DFT results

Task: estimate the PBEsol result for MgZn5O6 [Cm] (-3% uniaxial strain along [100], other dimensions held).
Answer: harmonic mean of the directional hole effective masses 0.588 m0, strain-induced change in total energy 6.929 meV atom⁻¹ and uniaxial tensile stress (negative in compression) -5.943 GPa

Q: What does PBEsol+D3 give for KRbInNaCl6 [F-43m] (remark: doubtful)?
A: The harmonic mean of the directional hole effective masses is 1.567 m0.